Computed values

Formula	Symmetry	Case	Theory	Remark	Result
tetragonal Al$_2$Cu	I4/mcm	free-standing (110) nanofilm (thickness 0.99 nm), 9-atomic-layer slab with two Al-terminated surfaces, each cleaved 1.35 Å above the underlying Al layer, top side carrying an ordered N adlayer of 4.9 × 10¹⁴ atoms/cm²	PBEsol on rescaled r2SCAN geometries	-	density of states at the Fermi level (per atom of the conductor) 0.366 states/(eV atom)
tetragonal Al$_3$Ru$_2$	I4/mmm	oxygen atoms inserted at random interstitial positions, concentration of 12.0 per 100 host sites	r2SCAN on PBEsol geometries	a cell changed shape, which a film might not allow	density of states at the Fermi level 0.26 states/(eV atom)
Mo2N	I41/amd	randomly placed C atoms on N sites, 3.1 per 100 lattice sites, or 9% of the N sites	r2SCAN on PBEsol geometries	the perfect host distorts too; even the perfect host changes shape in PBEsol, so it may not keep this structure	density of states at the Fermi level 0.47 states/(eV atom)
Al	Fm-3m	free-standing 0.45 nm diameter [100] nanowire, 4 atoms per repeat	RPBE on rescaled r2SCAN geometries	run without spin, though it may be magnetic	density of states at the Fermi level 0.702 states/(eV atom)
cubic Pt	Fm$\bar{3}$m	free-standing (111) nanofilm (thickness 4.07 nm), 18-layer slab	PBEsol + non-self-consistent spin-orbit coupling	-	density of states at the Fermi level 1.76 states/(eV atom)
tetragonal TaP	I4$_1$md	suspended 0.92 nm diameter [110]-oriented nanowire, 20 atoms/cell, cell formula Ta$_{10}$P$_{10}$	PBEsol + non-self-consistent spin-orbit coupling on rescaled r2SCAN geometries	-	density of states at the Fermi level 0.568 states/(eV atom)
hexagonal Co	P6$_3$/mmc	suspended 0.93 nm diameter [10$\bar{1}$0]-oriented nanowire, 28 atoms per period	RPBE on rescaled PBEsol geometries	-	density of states at the Fermi level 1.09 states/(eV atom)
orthorhombic TiSi$_2$	Cmcm	free-standing (001) nanofilm (thickness 0.53 nm), 3-layer slab	r2SCAN meta-GGA	-	density of states at the Fermi level 0.424 states/(eV atom)
Rh	Fm-3m	free-standing 0.67 nm thick (110) film, 5 atomic layers	RPBE on rescaled r2SCAN geometries	functionals differ widely on its moments	density of states at the Fermi level 2.05 states/(eV atom)
hexagonal WC	P$\bar{6}$m2	free-standing (11$\bar{2}$0) nanofilm (thickness 1.75 nm), 12-layer slab	PBEsol on rescaled r2SCAN geometries	functionals differ widely on its moments	density of states at the Fermi level 0.258 states/(eV atom)
NiSi	Pnma	free-standing 1 nm diameter [010] nanowire, 22 atoms per repeat, as Ni11Si11	PBEsol on rescaled r2SCAN geometries	-	density of states at the Fermi level 0.535 states/(eV atom)
orthorhombic Ru$_2$Si	Pnma	free-standing (100) nanofilm (thickness 0.44 nm), slab of 10 atomic layers cleaved to leave Ru 0.18 Å above the underlying Si plane on each face	PBEsol on rescaled r2SCAN geometries	functionals differ widely on its moments	density of states at the Fermi level 1.27 states/(eV atom)
IrAl	Pm-3m	free-standing 1.17 nm diameter [100] nanowire, 24 atoms per repeat, as Al12Ir12	r2SCAN meta-GGA	-	density of states at the Fermi level 0.299 states/(eV atom)
tetragonal ZrAl$_3$	I4/mmm	Zr lattice sites left vacant at random, tetragonal D0_23, overall defect site fraction 2.9/100, or 12% on the zirconium sublattice	DFT (PBEsol)	-	density of states at the Fermi level 0.28 states/(eV atom)
WSi2	I4/mmm	randomly placed Si atoms on W sites, 12.2 per 100 lattice sites, or 37% of the W sites	DFT (PBEsol)	the lattice partly rebuilt itself on relaxing	density of states at the Fermi level 0.30 states/(eV atom)
cubic Ir	Fm$\bar{3}$m	suspended 0.82 nm diameter [110]-oriented nanowire, 10 atoms per period	PBEsol on rescaled r2SCAN geometries	functionals differ widely on its moments	density of states at the Fermi level 2.13 states/(eV atom)
hexagonal TaN	P$\bar{6}$m2	hydrogen atoms randomly occupying nitrogen lattice sites, N-site fraction 24%, overall site fraction 11.8/100	DFT (PBEsol)	many defects may have changed form on relaxing; not fully relaxed	density of states at the Fermi level 0.28 states/(eV atom)
amorphous solid Mo$_{80}$Al$_{20}$	-	liquid-quenched	r2SCAN on PBEsol geometries	one sample is partly crystalline; not fully relaxed; a learned potential made the glass	density of states at the Fermi level 0.68 states/(eV atom)
cubic Mo	Im$\bar{3}$m	suspended 2.11 nm diameter [111]-oriented nanowire, 61 atoms per period	PBEsol on rescaled r2SCAN geometries	-	density of states at the Fermi level 0.730 states/(eV atom)
hexagonal VSi$_2$	P6$_2$22	V lattice sites left vacant at random, V-site fraction 10%, overall site fraction 3.2/100	LDA on PBEsol geometries	-	density of states at the Fermi level 0.42 states/(eV atom)
trigonal Ta$_2$N	P$\bar{3}$m1	carbon atoms randomly occupying nitrogen lattice sites, N-site fraction 36%, overall site fraction 12.1/100	LDA on PBEsol geometries	-	density of states at the Fermi level 0.36 states/(eV atom)
cubic CoSi$_2$	Fm$\bar{3}$m	free-standing (110) nanofilm (thickness 1.13 nm), 6-atomic-layer slab, ordered F adsorption on the top side at a coverage of 5 × 10¹⁴ atoms/cm²	RPBE on rescaled r2SCAN geometries	-	density of states at the Fermi level (per atom of the conductor) 0.447 states/(eV atom)
Ru	P63/mmc	free-standing 0.64 nm thick (0001) film, 3 atomic layers	RPBE on rescaled r2SCAN geometries	-	density of states at the Fermi level 1.03 states/(eV atom)
hexagonal Ti$_5$Si$_3$	P6$_3$/mcm	silicon atoms randomly occupying titanium lattice sites, Ti-site fraction 10%, overall site fraction 6.2/100	LDA on PBEsol geometries	-	density of states at the Fermi level 0.70 states/(eV atom)